## P21/c MoO2(010) on P63/mmc GaS(0001)
r2SCAN+rVV10 results
minimum distance across the interface d_min: 3.06 angstrom
interface dipole Δ: 0.274 eV